DFT results

Compound; Case; Theory; Remark; Shortest bond from adsorbate Sb to surface Cu [Å]
SbH3 adsorbed on bare Cu(111); coverage 1.14 per nm², intact; RPBE; at best metastable, as a reacted form is lower in r2SCAN+rVV10; 2.63